Computed values

r²SCAN predicts that BaSr6Ir (space group C2/c) has a Ba-site V_zz of 0.27 ×10²¹ V/m², a (V_xx − V_yy)/V_zz at the Ba site of 0.39, a magnitude of e²qQ/h at the Ba site of 1.53 MHz, a max. NQR freq. (Ba) of 0.784 MHz, an Ir-site V_zz of -2.91 ×10²¹ V/m² and a (V_xx − V_yy)/V_zz at the Ir site of 0.72.
r²SCAN gives IrSiS (space group P21/c) an Ir-site V_zz of 15.8 ×10²¹ V/m², a (V_xx − V_yy)/V_zz at the Ir site of 0.29, a magnitude of e²qQ/h at the Ir site of 312 MHz and a max. NQR freq. (Ir) of 158 MHz.
r²SCAN gives AuAg₄Mg₅ (space group P4/mmm) an Au-site V_zz of -3.03 ×10²¹ V/m², a (V_xx − V_yy)/V_zz at the Au site of 0.00, a magnitude of e²qQ/h at the Au site of 40.1 MHz and a max. NQR freq. (Au) of 20.0 MHz.
r²SCAN predicts that KIrP₂O₈ (space group C2/m) has an Ir-site V_zz of -32.6 ×10²¹ V/m² and a (V_xx − V_yy)/V_zz at the Ir site of 0.51.
r²SCAN gives CoIr5Ga4 (space group P4/mmm) a Co-site V_zz of 0.97 ×10²¹ V/m², a magnitude of e²qQ/h at the Co site of 9.81 MHz and a max. NQR freq. (Co) of 2.10 MHz.
r²SCAN gives IrF4 (space group P212121) an Ir-site V_zz of -24.4 ×10²¹ V/m², a (V_xx − V_yy)/V_zz at the Ir site of 0.17, a magnitude of e²qQ/h at the Ir site of 482 MHz and a max. NQR freq. (Ir) of 242 MHz.
r²SCAN gives PtIr₃Mg₂Ge₄ (space group P4̄m2) a Pt-site V_zz of 20.6 ×10²¹ V/m² and a (V_xx − V_yy)/V_zz at the Pt site of 0.00.
r²SCAN gives Sr2LaAu2 (space group P4/mbm) an Au-site V_zz of -6.95 ×10²¹ V/m², a (V_xx − V_yy)/V_zz at the Au site of 0.73, a magnitude of e²qQ/h at the Au site of 91.9 MHz and a max. NQR freq. (Au) of 49.9 MHz.
r²SCAN predicts that Ir2ZnAl8 (space group C2/m) has an Ir-site V_zz of 6.88 ×10²¹ V/m², a (V_xx − V_yy)/V_zz at the Ir site of 0.37, a magnitude of e²qQ/h at the Ir site of 136 MHz and a max. NQR freq. (Ir) of 69.4 MHz.
r²SCAN gives PtPd₃Ti₂ (space group Cmmm) a Pt-site V_zz of -9.98 ×10²¹ V/m² and a (V_xx − V_yy)/V_zz at the Pt site of 0.34.
r²SCAN+rVV10 predicts that Bi₂AuAgRb₄ (space group C2/m) has an Au-site V_zz of -42.7 ×10²¹ V/m², a (V_xx − V_yy)/V_zz at the Au site of 0.01, a magnitude of e²qQ/h at the Au site of 564 MHz and a max. NQR freq. (Au) of 282 MHz.
r²SCAN gives In₄PtLa (space group Cmcm) a Pt-site V_zz of 5.63 ×10²¹ V/m² and a (V_xx − V_yy)/V_zz at the Pt site of 0.14.
r²SCAN predicts that PtPd₆W (space group Amm2) has a Pt-site V_zz of 6.93 ×10²¹ V/m² and a (V_xx − V_yy)/V_zz at the Pt site of 0.94.
r²SCAN gives PtRh₅ (space group Amm2) a Pt-site V_zz of -1.03 ×10²¹ V/m² and a (V_xx − V_yy)/V_zz at the Pt site of 0.93.
r²SCAN+rVV10 predicts that AuAgTe (space group C2/m) has an Au-site V_zz of -32.3 ×10²¹ V/m², a (V_xx − V_yy)/V_zz at the Au site of 0.30, a magnitude of e²qQ/h at the Au site of 428 MHz and a max. NQR freq. (Au) of 217 MHz.
r²SCAN predicts that PdIrFe₂ (space group P4/mmm) has an Ir-site V_zz of 4.46 ×10²¹ V/m², a (V_xx − V_yy)/V_zz at the Ir site of 0.00, a magnitude of e²qQ/h at the Ir site of 88.0 MHz and a max. NQR freq. (Ir) of 44.0 MHz.